compound & symmetry & case & theory & remark & result \\
\hline
BaLa$_2$ZrO$_6$ & R3 & - & mBEEF & - & hole mass (harmonic mean over directions) 1.710 m_e \\
Pd$_7$Ir & Fm-3m & - & DFT (r2SCAN) & - & density 13.17 g/cm³; mean distance to the nearest neighbour 2.754 Å; lattice constant a 7.790 Å; mean distance from the Ir site to its 12 nearest neighbours 2.754 Å \\
Pb3SnTe4 & P4/mmm & - & r2SCAN+rVV10 & doubtful: it includes the strain energy of another functional's geometry & formation energy -0.4 eV/atom \\
CrPt$_5$ & P4/mmm & - & r2SCAN+rVV10 & doubtful: it includes the strain energy of another functional's geometry & formation energy -0.1 eV/atom \\
KTlCu4Nb2S8 & Pm & - & SevenNet-0 (machine-learned potential) & - & volume 24 Å³/atom \\
Rb$_2$AuI & Cmcm & - & hybrid DFT (HSE06) & - & lowest optical phonon at the zone centre (negative if imaginary) 18.55 cm⁻¹ \\
ZrSc$_3$Au$_4$ & I4mm & - & DFT (r2SCAN) & - & density 10.42 g/cm³; mean distance to the nearest neighbour 2.814 Å; lattice constant a 5.132 Å; lattice constant c 12.27 Å; mean distance from Zr to its 14 nearest neighbours 3.217 Å; mean distance from Sc to its 14 nearest neighbours 3.217 Å \\
HgMg$_2$S$_2$Se & R3m & - & hybrid DFT (HSE06) & without LO-TO splitting & highest zone-center phonon 341 cm-1 \\
BaSrCuAg & F-43m & - & hybrid DFT (HSE06) & without LO-TO splitting & highest zone-center phonon 105 cm-1 \\
Zn2SnSiN4 & I-4 & +2% biaxial strain in the (001) plane & PBEsol+D3(BJ) & - & calculated band gap 1.3 eV \\
SiO$_2$ & P6$_3$22 & +2.4% uniaxial strain along [0001] & hybrid DFT (HSE06) & - & lowest optical phonon at the zone centre (negative if imaginary) 41.68 cm⁻¹ \\
ZrSn3S7Se & P3m1 & +3.38% shear strain between [11-20] and [1-100] & rVV10 & - & calculated smallest direct gap 0.928 eV \\
LaAlF$_6$ & Fm-3m & - & hybrid DFT (HSE06) & - & calculated band gap 9.3 eV \\
ordered Sn$_{0.5}$Ge$_{0.5}$ & Pmna & - & hybrid DFT (HSE06) & - & calculated band gap 0.0 eV \\
ScNiPdIn & F-43m & - & DFT (r2SCAN) & - & formation energy -0.7 eV/atom \\
A-La$_2$O$_3$ & - & - & DFT (r2SCAN) & - & mean lattice thermal conductivity at 300 K 4.070 W/(m K); lattice thermal conductivity across the c axis at 300 K 4.145 W/(m K); lattice thermal conductivity along the c axis at 300 K 3.921 W/(m K); mean lattice thermal conductivity at 300 K with a single isotope of each element 4.071 W/(m K) \\
Mg2ScTi3C2Sn2 & Fmmm & - & hybrid DFT (HSE06) & - & formation energy -0.5 eV/atom \\
Ca$_3$Al$_4$Cd$_2$ & P-62m & - & DFT (PBEsol) & without LO-TO splitting & highest zone-center phonon 310 cm-1 \\
Hf2PdAl3 & R-3m & - & MACE-MPA-0 (machine-learned potential) & - & formation energy -0.6 eV/atom \\
NaTlTeSe$_4$ & Cm & - & DFT (PBEsol) & without LO-TO splitting & highest zone-center phonon 226 cm-1 \\
Ba$_3$Sr$_3$S$_2$Se$_4$ & C2 & - & HISS & - & longitudinal speed of sound in a polycrystal 4.238 km/s; transverse speed of sound in a polycrystal 2.467 km/s; elastic Debye temperature 255.9 K \\
HfIn & P4/nmm & - & DFT (r2SCAN) & - & density 10.77 g/cm³; mean distance to the nearest neighbour 3.108 Å; lattice constant a 3.143 Å; lattice constant c 9.155 Å; mean distance from the In site to its 12 nearest neighbours 3.211 Å \\
ScPtCoIn & F-43m & - & DFT (PBEsol) & - & formation energy -0.6 eV/atom \\
Ti2Nb2Ru & R-3m & - & hybrid DFT (HSE06) & - & density of states within about 0.4 eV of the Fermi level 0.761 states/eV per atom; shear modulus (Hill average) 58.96 GPa; Young's modulus (Hill average) 159.3 GPa; elastic constant C11 247.6 GPa; elastic constant C12 126.3 GPa; elastic constant C13 144.6 GPa \\